First-principles data

r2SCAN gives Y at the Σ3 (111)[1-10] symmetric tilt grain boundary in bcc Mo (one solute atom per 0.69 nm²) (remark: not checked against measurements) a segregation energy to the free surface, referenced to a substitutional solute in bulk Mo, most favourable site on either fracture surface (negative favours segregation) of -3.46 eV. rev-vdW-DF2 predicts that CH3NH2* → CH2NH2* + H* on the Si-terminated Mo5Si3(110) surface (remark: this method missed its lab check) has an energy barrier for the surface reaction from the adsorbed initial state of 0.91 eV and an ETS relative to the gas-phase reactant of -0.18 eV. G0W0@ωB97X-D3(BJ)//ωB97X-D3(BJ) predicts that gaseous PMe2(SiMe3) (name: dimethyl(trimethylsilyl)phosphine) has an ionization energy of occupied level 1, counted from the highest, degenerate levels grouped of 8.3 eV, an ionization energy of occupied level 2, counted from the highest, degenerate levels grouped of 10.1 eV, an ionization energy of occupied level 3, counted from the highest, degenerate levels grouped of 11.0 eV, an ionization energy of occupied level 4, counted from the highest, degenerate levels grouped of 11.8 eV, an ionization energy of occupied level 5, counted from the highest, degenerate levels grouped of 13.6 eV and an ionization energy of occupied level 6, counted from the highest, degenerate levels grouped of 14.0 eV. PBEsol on r2SCAN+rVV10 geometries predicts that an unsupported ultrathin film of rutile-phase TiO2 (P42/mnm) consisting of 6 cation planes parallel to (110) (2×1 surface cell, unpassivated surfaces, 1 La_Ti and 1 F_O co-doping per 38 Å² supercell, dopants in the next-to-outermost cation layer) (remark: not checked against measurements) has a solution energy (taking up hexagonal La2O3 and HF and giving off rutile TiO2 and H2O) of 0.528 eV per La and a ΔE_vac(doped) − ΔE_vac(undoped) with ΔE_vac taken as dopant-side face minus far face of 0.48 eV. DD-r2SCAN gives Nb on Hf's site next to a vacancy of O in monoclinic HfO2 (space group P21/c) (in its lowest form at each charge) (remark: the supercell may bias an open shell's anisotropy; not checked against measurements) a lowest of the three principal elastic dipole components, charge -1, Fermi level pinned to the VBM (positive = lattice dilation) of -1.5 eV, a middle eigenvalue of the elastic dipole tensor, charge state -1, EF at the valence band maximum (positive for lattice expansion) of -0.5 eV and a P_max(q = -1, EF = E_VBM), largest eigenvalue of the elastic dipole tensor (positive = expansion) of 4.7 eV. rev-vdW-DF2 predicts that a heterobilayer with GaS on top of polar CuGaP2Se6 (polar layer strained to fit √3×√3 on 1×1 cells rotated by 30°, upon reversing its dipole from pointing away from GaS to pointing toward it) (remark: not checked against measurements; sensitive to the choice of valence shells) has a ΔE of -0.81 meV Å⁻². PBEsol on rescaled r2SCAN geometries predicts that a free-standing (110) slab, 2.95 nm thick, of tungsten disilicide (space group I4/mmm, tetragonal) (13-atomic-layer-thick film) (remark: this method missed its lab check on elements' work functions) has a work function Φ of 4.38 eV. binary-encounter-Bethe (BEB) theory on G0W0 levels//ωB97X-D3(BJ) gives gaseous Si(OtBu) (name: (tert-butoxo)silicon) (remark: not checked against measurements) a total electron-impact ionization cross section at 8 eV of 0.398 Å², a total electron-impact ionization cross section at 10 eV of 0.888 Å², a total electron-impact ionization cross section at 12 eV of 1.48 Å², a total electron-impact ionization cross section at 15 eV of 3.14 Å², a total electron-impact ionization cross section at 20 eV of 6.87 Å² and a total electron-impact ionization cross section at 30 eV of 12.1 Å². rev-vdW-DF2 gives the band of the umbrella of CH3 bonded to N (mixed with the antisymmetric deformation of CH3 bonded to N; 7 modes per cell) at the reacting site after the step Hf(NMe2)4 → Hf(NMe2)3* + NMe2* on adsorbate-free Ru(0001) (supercell cross-section 1.0 nm²) (remark: not checked against measurements; the product may have lower forms) an integrated IR absorption intensity per cell, polarised along the surface normal of 1.2 km/mol. rev-vdW-DF2 predicts that an ordered monolayer of the thiol C11H24S (R-SH → RS* + H*, R = undecyl, H* on a surface anion) on clean AlN(10-10) (packing density 2.59 molecules/nm², 2 per supercell) (remark: this kind of calculation missed its lab check; such tilts were far too large) has a tail tilt ⟨θ⟩ from the surface normal of 64 °. r2SCAN gives a B_Si-S_Si pair in diamond cubic silicon (ground-state structure at each charge state q) a lowest of the three principal elastic dipole components, charge +1, Fermi level pinned to the VBM (positive = lattice dilation) of -10.5 eV, a middle eigenvalue of the elastic dipole tensor, charge state +1, EF at the valence band maximum (positive for lattice expansion) of -10.5 eV and a P_max(q = +1, EF = E_VBM), largest eigenvalue of the elastic dipole tensor (positive = expansion) of 0.6 eV. HSE06 ΔSCF gives an O atom (bonded to 3 Al at 1.70 to 1.87 Å; 2.5 Å from the defect's centre; 3.1 Å into the amorphous Al2O3 from the interface) at an O vacancy (charge 0; 3.5 Å into the amorphous Al2O3 from the interface) in a stack of Al2O3/Ge(001) (remark: atoms' shifts narrowly missed their lab check; one small model of the interface) an O 1s binding energy shift relative to the average inside the defect-free amorphous Al2O3 of -0.65 eV.